Compound  Space group  Functional  Remark  Electron effective mass [mₑ]
MgThBr6  P-31m  r²SCAN+D3(BJ)  doubtful  5.18
tetragonal LiAgB2S4  I-4, tetragonal  hybrid DFT (HSE06)  -  0.43
orthorhombic SrGeO2  Pmmn, orthorhombic  r²SCAN+rVV10  doubtful  1.09
tetragonal YScCu2O2Se2  P4mm, tetragonal  DFT (r2SCAN)  -  1.76
monoclinic SnHfGe2O7  C2, monoclinic  DFT (r2SCAN)  -  1.50
Cu2Ga2TeS3  C2  HSE12s  -  0.19
NaLiAu2F8  C2/m  DFT (r2SCAN)  doubtful  1.37
CrCdInF6  P312  hybrid DFT (HSE06)  -  1.43